First-principles data

Crystal	Space group	System	experiment	Method	Computed band-gap energy [eV]
Rh2Ag2Cu10TaAl	Fmm2	-	-	HSE06	0.00
LaSc5Rh4 intermetallic	P4/mmm	-	-	HSE06	0.00
Fe3RhCo2 intermetallic	P4/mmm	(1 1 0) face, 8.1 Å film	-	HISS	0.00
hexagonal YH3O3	P63/m	(0001) surface, 7.0 Å film	-	HSE06	5.54
titanium nitride (TiN)	P-62m	-	TiN (rock-salt (B1), Fm-3m): band gap 0 eV (a metal, no gap)	r2SCAN	0.00
barium gold arsenide (Ba2AuAs)	Fm-3m	-	-	PBEsol	0.48
zirconium zinc oxide (Zr3ZnO)	Cmcm	-	-	HSE06	0.00
IrAl3 intermetallic	Cmcm	(0 1 0) face, 9.5 Å film	-	v2-sregTM	0.00
lead tin selenide (PbSnSe2)	P21/m	-	-	evGW0@r²SCAN	0.60
ruthenium silicide (Ru2Si)	C2/m	(0 0 1) face, 5.4 Å film	-	HSE06	0.00
zirconium ruthenium germanide (Zr2RuGe2)	P4/mbm	(1 0 0) face, 12.9 Å film	-	r2SCAN	0.00
HgGeS (11-20) surface	P3m1	7.1 Å film	-	PBEsol	0.96